Within r2SCAN (CP2K, relaxed, arrangements: 3), B migration along the Si⁰-Si³⁺-O path at the Si(001)/SiO2 interface in charge state +1 (model A, entry 5, Si-Si bond length 2.33 Å, Si-O-Si bond angle 131°) is found to have an E_final − E_initial for the jump of 0.230 eV.